First-principles data

We ran rVV10 on Pd2PtTeS5 (space group Cm, monoclinic) and found that its average volume per atom is 20.1 Å³ per atom.